First-principles data

## Al₄RuCaSi₂ (P4/mmm)
r²SCAN results
wavelength (dip in reflectance): 440 nm
reflectance (dip in reflectance): 46 %

## SnCo₄U (F-43m)
r²SCAN results
wavelength (dip in reflectance): 490 nm
reflectance (dip in reflectance): 53 %

## Cu₅Pd₆Hf (Cmmm)
r²SCAN results
wavelength (dip in reflectance): 560 nm
reflectance (dip in reflectance): 57 %

## Mg2ZnSn (P4/mmm)
r²SCAN results
wavelength (dip in reflectance): 720 nm
reflectance (dip in reflectance): 62 %

## Sc3Hf3TaN8 (R-3m)
r²SCAN results
wavelength (dip in reflectance): 640 nm
reflectance (dip in reflectance): 3 %

## Au₆PdHf₂ (C2/m)
r²SCAN results
wavelength (dip in reflectance): 390 nm
reflectance (dip in reflectance): 45 %

## GaPd₃Mg₃ (R-3m)
r²SCAN results
wavelength (dip in reflectance): 440 nm
reflectance (dip in reflectance): 40 %

## PdRhFe₄ (F-43m)
r²SCAN results
wavelength (dip in reflectance): 530 nm
reflectance (dip in reflectance): 54 %

## MgNi3Zn4 (P4/mmm)
r²SCAN results
wavelength (dip in reflectance): 530 nm
reflectance (dip in reflectance): 43 %

## Pd₂Ir₃Y₂B₄ (Fmmm)
r²SCAN results
wavelength (dip in reflectance): 400 nm
reflectance (dip in reflectance): 35 %

## Mg2Rh2IrZn5 (P4/mbm)
r²SCAN results
wavelength (dip in reflectance): 600 nm
reflectance (dip in reflectance): 41 %

## NiSr₃Ba (I4mm)
r2SCAN+rVV10 results
wavelength (dip in reflectance): 440 nm
reflectance (dip in reflectance): 51 %